Simulation summary

| Compound | Symmetry | Theory | E_form [eV/atom] |
|---|---|---|---|
| W3Mo5 | C2 | HSE06 | 0.00 |